MoGe in Pnma, no spin by r²SCAN+rVV10 => E_f -0.04 eV per atom
Bi8Te7 in C2/m, monoclinic by r²SCAN+rVV10 => E_f -0.20 eV per atom
AlInNi2O5 in C2/m, monoclinic by r²SCAN+U => E_f -1.98 eV per atom
Al3N4Ti in P-43m, cubic by r2SCAN => E_f -1.41 eV per atom
B2NTi4 in P2_1/m, monoclinic by r2SCAN => E_f -1.09 eV per atom
AuCl6V in P-1, triclinic by r²SCAN+U+rVV10 => E_f -0.91 eV per atom
AlO5RhZr in Pc, monoclinic by r2SCAN => E_f -2.67 eV per atom
Al12TaV3 in P4_2/mnm, tetragonal by r2SCAN => E_f -0.34 eV per atom
MnCoIr2 in P4/mmm by r2SCAN => E_f -0.16 eV per atom
MnNbO4 in I4_1md, tetragonal by r²SCAN+U => E_f -2.58 eV per atom
Zn3In2N4 in R3m by r2SCAN => E_f -0.03 eV per atom
Cu3LaO6Sr2 in Pmma, orthorhombic by HSE06 => E_f -1.95 eV per atom
BiFr3Pt2RbSb3 in Pm, monoclinic by r²SCAN+rVV10 => E_f -0.54 eV per atom
CrO6Sn2 in P-42_1m, tetragonal by r²SCAN+U+rVV10 => E_f -1.99 eV per atom
Ca3ZrO5 in C2/m by r2SCAN => E_f -3.36 eV per atom
PtSe in P4_2/mmc, tetragonal by r2SCAN => E_f -0.35 eV per atom
BaIrTe3 in C2/c, monoclinic by r2SCAN => E_f -0.98 eV per atom
NaHg2O2 in P-1 by r2SCAN => E_f -0.69 eV per atom
C2TaV2 in C2/m, monoclinic by r2SCAN => E_f -0.57 eV per atom
germanium phosphide in Fm-3m, cubic by r²SCAN+rVV10 => E_f 0.12 eV per atom; vs expt.: GeP (C2/m): formation enthalpy -21 kJ/mol (298.15 K)
CuAl3O6 in R-3 by r2SCAN => E_f -2.59 eV per atom
Au2BiSi3 in Cmcm, orthorhombic by r2SCAN => E_f 0.07 eV per atom
MoNi2P3Zn in Pm, monoclinic by r²SCAN+rVV10 => E_f -0.41 eV per atom
LaVMn2 in P3 by r2SCAN => E_f -0.07 eV per atom
Pd2S in Immm, orthorhombic by r²SCAN+rVV10 => E_f -0.06 eV per atom
Mg4NiMn3O8 in R-3m by r²SCAN+U => E_f -2.39 eV per atom
CrN3O2Si2 in Imm2, orthorhombic by r²SCAN+rVV10 => E_f -1.52 eV per atom
Al5Mn8V11 in Cmmm, orthorhombic by r2SCAN => E_f -0.27 eV per atom
NaRuAlH6 in F-43m by r2SCAN => E_f -0.15 eV per atom
NTi9 in R-3m, rhombohedral by r2SCAN => E_f -0.36 eV per atom
Mg5N2Te2 in P4/mmm by r²SCAN+rVV10 => E_f -0.89 eV per atom
MnNbP2O6 in P-1 by r²SCAN+U+rVV10 => E_f -2.30 eV per atom